{"formula": "CaAg2Cs2Br6", "sg": "C2/m", "xc": "DFT-HSE06", "computed band gap [eV]": 3.78}
{"formula": "LuGdBa3S6", "sg": "R-3c", "xc": "r²SCAN+rVV10", "effective density of states at the valence band edge at 300 K [per cm³]": 8.9e+19, "ΔE to next VB (same spin) [eV]": 0.00, "absolute energy difference between the majority- and minority-spin VBMs [eV]": 0.05}
{"formula": "Fe13Pr6Sb", "sg": "I4/mcm", "xc": "DFT-r2SCAN", "E_form [eV per atom]": -0.13}
{"formula": "NiTeSe", "sg": "P3m1", "xc": "r²SCAN+rVV10", "imaginary dielectric function ε2 (interband only) at 3 eV": 8.0, "imaginary dielectric function ε2 (interband only) at 5 eV": 4.1}
{"formula": "CuPtPdMn", "sg": "F-43m", "xc": "DFT-r2SCAN", "n(Mn 3d) per atom summed over filled states": 5.4, "occupied Mn 3d band centre relative to EF [eV]": -3.05, "n(Pd 4d) per atom summed over filled states": 9.4, "occupied Pd 4d band centre relative to EF [eV]": -3.11, "n(Pt 5d) per atom summed over filled states": 9.2, "occupied Pt 5d band centre relative to EF [eV]": -3.30}
{"formula": "In3Cu2PtLa3", "sg": "P-62m", "xc": "DFT-r2SCAN", "imaginary dielectric function ε2 (interband only) at 0.5 eV": 63, "imaginary dielectric function ε2 (interband only) at 0.75 eV": 36, "imaginary dielectric function ε2 (interband only) at 1 eV": 33, "imaginary dielectric function ε2 (interband only) at 1.25 eV": 23, "imaginary dielectric function ε2 (interband only) at 1.5 eV": 23, "imaginary dielectric function ε2 (interband only) at 2 eV": 22}
{"formula": "Na2MnCl5", "sg": "Cmcm", "xc": "r²SCAN+U+rVV10", "E_hull [meV atom⁻¹]": 36, "calculated density [g/cm^3]": 2.26}
{"formula": "Sc3Mn2RhGe3", "sg": "Amm2", "xc": "DFT-r2SCAN", "Sc 3d PDOS at EF (states/eV/Sc atom)": 0.47, "Mn 3d PDOS at EF (states/eV/Mn atom)": 0.50, "Rh 4d PDOS at EF (states/eV/Rh atom)": 0.40, "Ge 4s PDOS at EF (states/eV/Ge atom)": 0.011, "Ge 4p PDOS at EF (states/eV/Ge atom)": 0.15}